a-In–Ga–Zn–O with cation ratio In:Ga:Zn = 1:4:1, O atom (bonded to 3 Ga; 3.21 Å from the defect) at an O vacancy holding two H (charge 0; as two H on metals; the missing O was bonded to 1 In, 1 Ga and 2 Zn; nearest metals Zn at 1.9 Å, Zn at 2.0 Å, In at 2.2 Å, Ga at 2.3 Å and Ga at 3.6 Å)
functional: HSE06 on r2SCAN geometries
remark: such values missed their lab check; a learned potential made the glass; includes a lasting rearrangement of the glass
quadrupole coupling C_Q of ¹⁷O: 4.18 MHz

non-crystalline Ga-Zn oxide of metal composition Ga:Zn = 2:1, O atom (bonded to 1 Ga and 2 Zn; 3.79 Å from the defect) at an O vacancy holding two H (charge +2; as one H on metal and a hydroxyl; the missing O was bonded to 2 Ga and 2 Zn; nearest metals Ga at 1.7 Å, Ga at 2.3 Å, Zn at 2.4 Å, Zn at 2.5 Å and Ga at 3.5 Å)
functional: LAK on r2SCAN geometries
remark: such values missed their lab check; a learned potential made the glass
quadrupole coupling C_Q of ¹⁷O: 3.95 MHz

a-In–Ga–Zn–O with cation ratio In:Ga:Zn = 1:1:4, O atom (bonded to 1 In and 3 Zn at 1.95 to 2.48 Å), quenched sample no. 6, free of defects
functional: r2SCAN with semicore states
remark: such values missed their lab check; a learned potential made the glass
quadrupole coupling C_Q of ¹⁷O: -1.77 MHz

a-In–Ga–Zn–O with cation ratio In:Ga:Zn = 5:1:6, O atom (bonded to 3 In and 1 Zn at 2.09 to 2.20 Å), quenched sample no. 7, free of defects
functional: r2SCAN with semicore states
remark: such values missed their lab check; a learned potential made the glass
quadrupole coupling C_Q of ¹⁷O: -3.07 MHz

non-crystalline In-Zn oxide of metal composition In:Zn = 1:1, O atom (bonded to 2 In and 2 Zn; 3.09 Å from the defect) at an O vacancy holding two H (charge 0; as two H on metals; the missing O was bonded to 2 In and 2 Zn; nearest metals Zn at 2.0 Å, In at 2.1 Å, Zn at 2.5 Å, In at 2.7 Å and In at 3.4 Å)
functional: LAK on r2SCAN geometries
remark: such values missed their lab check; a learned potential made the glass; the structure isn't a minimum in HSE06
quadrupole coupling C_Q of ¹⁷O: 2.78 MHz

a-In–Ga–Zn–O with cation ratio In:Ga:Zn = 2:1:1, O atom (bonded to 3 In and 1 Ga; 3.38 Å from the defect) at an O vacancy holding one H (charge +1; as H on metal; the missing O was bonded to 1 In, 2 Ga and 1 Zn; nearest metals Ga at 1.8 Å, Zn at 1.8 Å, In at 2.2 Å, Ga at 2.9 Å and In at 3.7 Å)
functional: r2SCAN
remark: such values missed their lab check; a learned potential made the glass; the sign means little, as η is near 1
quadrupole coupling C_Q of ¹⁷O: -3.75 MHz
field-gradient asymmetry η: 0.94

a-In–Ga–Zn–O with cation ratio In:Ga:Zn = 3:2:1, O atom (of a hydroxyl; neighbours Ga at 1.92 Å (which has 5 O), In at 2.21 Å (6 O); H at 0.968 Å; 0.97 Å from the defect) at interstitial H (charge -1; as a hydroxyl; nearest metals Ga at 2.4 Å, In at 2.8 Å, Zn at 2.9 Å, Zn at 3.0 Å and Ga at 3.6 Å)
functional: r2SCAN
remark: such values missed their lab check; a learned potential made the glass; it may ionize in a larger cell; metals trap two of the electrons, and in HSE06 such forms are almost never as stable as charge +1; includes a lasting rearrangement of the glass; the sign means little, as η is near 1
quadrupole coupling C_Q of ¹⁷O: 6.96 MHz
field-gradient asymmetry η: 0.88

non-crystalline In-Zn oxide of metal composition In:Zn = 1:5, O atom (bonded to 1 In and 3 Zn; 3.13 Å from the defect) at an O vacancy (charge 0; the missing O was bonded to 1 In and 3 Zn; nearest metals Zn at 1.5 Å, Zn at 2.0 Å, Zn at 2.4 Å, In at 2.5 Å and Zn at 3.1 Å)
functional: LAK on r2SCAN geometries
remark: such values missed their lab check; a learned potential made the glass
quadrupole coupling C_Q of ¹⁷O: 1.88 MHz

amorphous In-Ga oxide (In:Ga = 1:5), O atom (bonded to 3 Ga; 3.41 Å from the defect) at an O vacancy (charge +2; the missing O was bonded to 1 In and 2 Ga; nearest metals Ga at 2.1 Å, Ga at 2.4 Å, In at 2.5 Å, Ga at 3.6 Å and Ga at 3.6 Å)
functional: LAK on r2SCAN geometries
remark: such values missed their lab check; a learned potential made the glass; includes a lasting rearrangement of the glass
quadrupole coupling C_Q of ¹⁷O: 5.09 MHz

a-In–Ga–Zn–O with cation ratio In:Ga:Zn = 4:1:1, O atom (bonded to 3 In and 1 Zn; 3.12 Å from the defect) at an O vacancy (charge +2; the missing O was bonded to 3 In and 2 Zn; nearest metals In at 2.3 Å, Zn at 2.5 Å, In at 2.5 Å, Zn at 2.5 Å and In at 2.6 Å)
functional: r2SCAN
remark: such values missed their lab check; a learned potential made the glass; includes a lasting rearrangement of the glass
quadrupole coupling C_Q of ¹⁷O: 1.96 MHz
field-gradient asymmetry η: 0.78

amorphous Ga-Zn oxide (Ga:Zn = 1:1), O atom (bonded to 1 Ga and 2 Zn at 1.80 to 1.95 Å), defect-free, quenched sample 4
functional: r2SCAN with semicore states
remark: such values missed their lab check; a learned potential made the glass
quadrupole coupling C_Q of ¹⁷O: 5.27 MHz

low-density amorphous InGaZnO₄ (5.24 g/cm³), O atom (bonded to 1 In and 2 Ga; 2.70 Å from the defect) at an O vacancy (charge +2; the missing O was bonded to 1 In, 1 Ga and 1 Zn; nearest metals Zn at 1.8 Å, In at 2.3 Å, Ga at 2.5 Å, Ga at 3.5 Å and In at 4.0 Å)
functional: r2SCAN
remark: such values missed their lab check; a learned potential made the glass; includes a lasting rearrangement of the glass
quadrupole coupling C_Q of ¹⁷O: 4.52 MHz
field-gradient asymmetry η: 0.52